Task: estimate the PBEsol result for Ba6SiGeO10 [#121].
Answer: energy of mixing from Ba3SiO5 and Ba3GeO5 in the I4/mcm structure 2.282 meV/atom